initially bare HfN(100), after adsorbing 9.8 F per nm², 0.81 nm² cell
functional: r²SCAN+rVV10
remark: a rebuilt layer, which a real surface needn't reach; r2SCAN+rVV10's magnetism here may be an artefact
broken back-bond count per simulation cell: 5

fluorinated rutile GeO2(110), with 5.6 terminal F and 5.6 bridging F per nm², after replacing 1.9 O per nm² by 2 F each, 1.07 nm² cell
functional: r²SCAN+rVV10
remark: a rebuilt layer, which a real surface needn't reach; sensitive to the slab's thickness
broken back-bond count per simulation cell: 8

Ge(100)-(2×1) surface with every dimer terminated by one H per atom, loaded with 1.6 HF/nm², 1.28 nm² surface cell
functional: r²SCAN+rVV10
remark: a rebuilt layer, which a real surface needn't reach
broken back-bond count per simulation cell: 2

initially bare anatase TiO2(001), after adsorbing 1.6 HCl per nm², 1.28 nm² cell
functional: r²SCAN+rVV10
remark: a rebuilt layer, which a real surface needn't reach; the starting surface has a lower form
broken back-bond count per simulation cell: 2

OH/H-terminated GaN(10-10) (OH on every top Ga, H on every top N) with 8.1 HCl nm⁻² adsorbed, 0.99 nm² surface cell
functional: r²SCAN+rVV10
remark: a rebuilt layer, which a real surface needn't reach
broken back-bond count per simulation cell: 9

(2×2)-O/Ir(111) (¼ ML, fcc hollow) after adsorption of 3.9 F per nm², 1.02 nm² surface cell
functional: r²SCAN+rVV10
broken back-bond count per simulation cell: 0

initially bare ZrN(100) after substitution of 9.5 N per nm², each by 3 F, 0.84 nm² surface cell
functional: r²SCAN+rVV10
remark: a rebuilt layer, which a real surface needn't reach; its electronic state is in doubt
broken back-bond count per simulation cell: 3

clean Au(100) surface after uptake of 23.8 H atoms/nm², 1.34 nm² surface cell
functional: r²SCAN+rVV10
remark: a rebuilt layer, which a real surface needn't reach
broken back-bond count per simulation cell: 32